DFT results

Al3Zr4 in P6/mmm, no. 191 / RPBE//rev-vdW-DF2 / formation energy -0.46 eV per atom
dizirconium silicide in I4/mcm, no. 140 / RPBE//rev-vdW-DF2 / formation energy -0.77 eV per atom; vs experiment: formation enthalpy = -210 kJ/mol, or -0.724 eV/atom (298 K)
ZnP4 in P41212 / r²SCAN+rVV10//rev-vdW-DF2 (remark: not checked against measurements) / formation energy (from solid Zn and black phosphorus) -0.15 eV per atom
titanium disilicide in Fddd, no. 70 / r²SCAN / formation energy -0.52 eV per atom; vs experiment: formation enthalpy = -42.9 kcal/mol, or -0.62 eV/atom (298 K)
Zr3Al in Pm-3m / rev-vdW-DF2 / formation energy -0.31 eV per atom
ε-titanium(II) oxide / rev-vdW-DF2 (remark: not checked against measurements) / formation energy -2.76 eV per atom; vs experiment: TiO (cubic, Fm-3m): formation enthalpy = -519.7 kJ/mol (298 K)
NbN in P-6m2 / RPBE on rescaled r²SCAN geometries / formation energy -0.97 eV per atom; vs experiment: NbN (hexagonal): formation enthalpy = -56.8 kcal/mol
L12 TiZn3 in Pm-3m / rev-vdW-DF2 (remark: not checked against measurements) / formation energy -0.21 eV per atom